* α-cristobalite SiO2(101) with 4.9 single silanols per nm², Hf atom (in Cl3HfMgO; bonded to O and 3 Cl) of the adsorbed product of the step Mg-O-H* + HfCl4 → Mg-O-HfCl3* + HCl (earlier: MgCp2 binds at O-H and loses Cp as CpH, then H2O replaces the grafted group's Cp with OH, releasing CpH), coverage 0.61 per nm²: r2SCAN ΔSCF on r2SCAN+rVV10 geometries (remark: its lab check passed, but had no case like this; its calibration, in a metal, may not carry over; the product may have lower forms; less sure for a transition metal in a compound) Hf 4f7/2 XPS binding energy referred to the vacuum level of the surface before adsorption and calibrated to a single measured peak 22.59 eV
* a-InGaZnO₄ at a low density of 5.24 g/cm³, Zn atom (bonded to 4 O; 2.78 Å from the defect) at interstitial H (charge -1; as a hydroxyl; nearest metals Ga at 2.4 Å, Zn at 2.8 Å, In at 2.9 Å, Ga at 3.0 Å and Ga at 3.2 Å): LAK on r2SCAN geometries (remark: such values missed their lab check; a learned potential made the glass; it may ionize in a larger cell; metals trap two of the electrons, and in HSE06 such forms are almost never as stable as charge +1; includes a lasting rearrangement of the glass) ⁶⁷Zn NMR quadrupolar coupling parameter C_Q -33.0 MHz
* the gas-phase dissociative ionization e⁻ + Ta(O)Me3 → TaMe3 + O⁺ + 2 e⁻: r2SCAN-D4//ωB97X-D3(BJ) (remark: not checked against measurements; a ground state's spin is unsure) 0 K thermochemical threshold energy 22.44 eV
* gas-phase dissociative electron attachment e⁻ + ZrCpMe2 → ZrMe2 + Cp⁻: ωB97M-V//ωB97X-D3(BJ) (remark: not checked against measurements; a ground state's spin is unsure) 0 K thermochemical threshold energy 2.84 eV
* Si0.5Ge0.5(100)-(2×1), with one H on each dimer atom, Ge2H6 adsorbed, 1.22 nm² cell, gas at 10 Pa: transition-state theory on optB88-vdW//r2SCAN+rVV10 (remark: not checked against measurements; one random arrangement of the alloy) log10 of the equilibrium fractional coverage by the intact molecule at 250 °C, ignoring reactions -8.1
* CaCu in P2₁/m, monoclinic, after r2SCAN structural relaxation, unit cell with b < a < c: HSE06 resistivity scaling figure of merit ρλ (constant-λ approximation, from orientation-averaged σ) 18.0 ×10⁻¹⁶ Ω m²
* CC(O)CHC(CF₂)O(ads) → CHC(CF₂)O(ads) + CCO(ads) on Cu(111): rev-vdW-DF2 (remark: not checked against measurements) reaction energy with each species adsorbed separately -0.22 eV
* reaction Al(N(CH3)2)2(iPr-amd)* → Al(N(CH3)2)(iPr-amd)* + N(CH3)2* on Al/Ni-terminated NiAl(110), iPr-amd: N,N'-diisopropylacetamidinate: RPBE//rev-vdW-DF2 (remark: this method puts whole depositions too far uphill) reaction energy with each species adsorbed separately -0.41 eV